DFT results

With r²SCAN, we obtain for the (1 1 0) surface plane of β-PtO$_2$ (outermost layer O, subsurface O and 2 Pt, from the bulk band edges) an IP of 7.5 eV. With HSE, we obtain for the (0 0 1) surface plane of ZrNbO$_4$ [C2/m] (outermost layer O, subsurface NbO$_2$, from the bulk band edges) an IP of 3.5 eV.